{"formula": "CdMgSeTe", "sg": "R3m", "xc": "LDA", "calculated smallest direct gap [eV]": 0.721}
{"formula": "SbSc3Se2", "sg": "Immm", "case": "external pressure of 0.5 GPa", "xc": "HSE06", "remark": "without LO-TO splitting", "top optical phonon [cm-1]": 280}
{"formula": "CdLiRbTe2", "sg": "I-4m2", "xc": "PET-OMAD-S (machine-learned potential)", "lowest optical phonon at the zone centre (negative if imaginary) [cm⁻¹]": 52.04, "mean lattice thermal conductivity at 300 K [W/(m K)]": 0.780, "lattice thermal conductivity across the c axis at 300 K [W/(m K)]": 0.944, "lattice thermal conductivity along the c axis at 300 K [W/(m K)]": 0.452, "mean lattice thermal conductivity at 300 K with a single isotope of each element [W/(m K)]": 0.791}
{"formula": "MoV", "sg": "Pm-3m", "case": "(1,1) superlattice", "xc": "HSE06", "calculated band gap [eV]": 0.00}
{"formula": "AgPt2Sn", "sg": "Fm-3m", "xc": "PBEsol", "remark": "without LO-TO splitting", "top optical phonon [cm-1]": 160}
{"formula": "MoRuV2", "sg": "P4/mmm", "xc": "PBEsol", "elastic Debye temperature [K]": 506.9}
{"formula": "CuGa3P2Se2", "sg": "P-4m2", "xc": "HSE06", "calculated smallest direct gap [eV]": 1.591}
{"formula": "Cd3Pb2STe4", "sg": "R3m", "xc": "LDA", "calculated smallest direct gap [eV]": 0.400}
{"formula": "InAl2As2Bi", "sg": "P3m1", "xc": "r2SCAN", "remark": "without LO-TO splitting", "top optical phonon [cm-1]": 355}
{"formula": "AgAu6Li", "sg": "Cmmm", "xc": "HSE12", "density of states within about 0.2 eV of the Fermi level [states/eV per atom]": 0.223}
{"formula": "AlInO3", "sg": "R32", "xc": "LDA", "mean electron mass [m_e]": 0.27}
{"formula": "CaCu2InS4", "sg": "I-42m", "xc": "HSE06", "bulk modulus [GPa]": 62}
{"formula": "GaNbRu3Ti", "sg": "Amm2", "case": "-1.5% uniaxial strain parallel to [001]", "xc": "r2SCAN", "lowest optical phonon at the zone centre (negative if imaginary) [cm⁻¹]": 130.2}
{"formula": "KNaO4Se", "sg": "I-4", "xc": "PBEsol", "lowest optical phonon at the zone centre (negative if imaginary) [cm⁻¹]": 60.81, "mean electronic relative permittivity": 2.091, "long-wavelength refractive index (mean over directions)": 1.446, "birefringence (extraordinary less ordinary index)": -0.003}
{"formula": "Ca3GeO", "sg": "Imma", "xc": "vdW-DF-cx", "lowest optical phonon at the zone centre (negative if imaginary) [cm⁻¹]": 21.69}
{"formula": "TiMoC", "sg": "Cm", "xc": "LDA", "remark": "doubtful: it includes the strain energy of another functional's geometry", "energy of formation [eV/atom]": -0.53}